| Compound | Space group | Method | Incompressibility [GPa] |
|---|---|---|---|
| MgRh2Ge | Fm-3m | r2SCAN | 183 |